First-principles data

Calculations on rhodium thallium sulfide (Rh3Tl2S2) in R-3m, rhombohedral with DFT (r2SCAN) yield a width of the photon-energy range with hyperbolic dispersion of 0.00 eV and a mean interband ε″ (800–2500 nm) of 26.
With DFT (r2SCAN), we obtain for BiNa2O4Sb in C2, monoclinic a theoretical band gap Eg of 1.5 eV.
With r2SCAN shifted to the HSE06 gap, we obtain for iridium sulfide (Ir2S3) in R-3c, rhombohedral an index of refraction at 589 nm for light polarized perpendicular to the c-axis of 4.49 and a RI at 589 nm (along c) of 4.64.
Calculations on the Ca-La-Mg compound CaLa2Mg3 in P4/mmm, tetragonal with DFT (r2SCAN) yield a magnitude of e²qQ/h at the La site of 5.69 MHz and a highest zero-field quadrupole resonance frequency of the La nuclei of 1.22 MHz.
With DFT (r2SCAN), we obtain for strontium nickel platinum silicide (Sr2NiPt3Si4) in P-4m2, tetragonal an EFG Vzz (Sr) of 2.41 ×10²¹ V/m², a ηQ(Sr) of 0.27, a magnitude of e²qQ/h at the Sr site of 17.8 MHz, a highest zero-field quadrupole resonance frequency of the Sr nuclei of 2.95 MHz, an EFG Vzz (Ni) of 0.41 ×10²¹ V/m² and a ηQ(Ni) of 0.00.
With r2SCAN+U, we obtain for Ba2MnSi2O7 in P-421m a bandgap pressure coefficient αP of 18.1 meV/GPa, a theoretical bandgap volume deformation potential αV of -1.59 eV, a theoretical logarithmic volume derivative of the minimum direct bandgap of -1.44 eV, a logarithmic volume derivative of the magnetic moment of 0.02 and a K of 87.6 GPa.
Calculations on the Ca-Au-Ga compound CaAuGa in Pnma, orthorhombic with DFT (r2SCAN) yield a 400–700 nm absorption cross section per volume of a sphere in water in the small-particle limit of 20 μm²/μm³ and a 700–1350 nm absorption cross section per volume of a sphere in water in the small-particle limit of 6.8 μm²/μm³.
With DFT (r2SCAN), we obtain for calcium indium oxide (Ca3In2O6) in Pmc21, orthorhombic an average Ca Bader charge of 1.56 e, an average In Bader charge of 1.87 e and an average O Bader charge of -1.40 e.
Calculations on Y4Co4In in C2/m with DFT (r2SCAN) yield an elastic constant C46 of 2.7 GPa.
Calculations on barium gold silicide (BaAu11Si) in C2/m, monoclinic with DFT (r2SCAN) yield an absorptive part of the interband relative permittivity at 3 eV of 8.8 and an absorptive part of the interband relative permittivity at 5 eV of 5.2.
Calculations on cesium lithium plutonium chloride (Cs2LiPuCl6) in Fm-3m, cubic with r2SCAN+U yield a saturation magnetisation μ_0M_s of 0.19 T.
Calculations on O4RbSTl in Cmcm, orthorhombic with DFT (r2SCAN) yield an n-type DOS effective mass of 0.66 m₀, a NC (300 K) of 1.3e+19 per cm³, an E_CB2 − E_CB1 of 0.95 eV, a hole effective mass of 1.2 m₀, a DOS effective mass m*_DOS (holes) of 2.3 m₀ and a valence-band effective DOS at 300 K of 8.7e+19 per cm³.